crystal	space group	functional	result
CrRhAl2	Fm-3m	r²SCAN	unscreened intraband plasma energy 4.00 eV; ħω of the lowest plasmon 19.03 eV; absorptance averaged over the solar spectrum in the opaque limit 54 %; T$_{lum}$ (film thickness 10 nm) 33 %; avg. Im ε$_{inter}$ for λ from 800 to 2500 nm 16
Ru3RhAl4	P4/mmm	r²SCAN	unscreened intraband plasma energy 6.30 eV; smallest principal Drude plasma energy ħω_p 4.89 eV; ħω of the lowest plasmon 23.20 eV; negative of the ratio of the real to the imaginary part of the permittivity at 633 nm 0.35; absorptance averaged over the solar spectrum in the opaque limit 37 %; T$_{lum}$ (film thickness 10 nm) 49 %
tetragonal TbB$_4$	P4/mbm, no. 127	r²SCAN	unscreened intraband plasma energy 3.32 eV; smallest principal Drude plasma energy ħω_p 2.87 eV; ħω of the lowest plasmon 2.32 eV; width of the transparent region above the plasmon frequency 0.00 eV; absorptance averaged over the solar spectrum in the opaque limit 50 %; T$_{lum}$ (film thickness 10 nm) 51 %
rhombohedral Bi$_3$SnLa$_8$Te$_4$	R$\bar{3}$m, no. 166	r²SCAN+rVV10	unscreened intraband plasma energy 3.45 eV; ħω of the lowest plasmon 0.97 eV; width of the transparent region above the plasmon frequency 0.08 eV; absorptance averaged over the solar spectrum in the opaque limit 64 %; T$_{lum}$ (film thickness 10 nm) 43 %; width of the energy range where the principal components of Re ε differ in sign 0.00 eV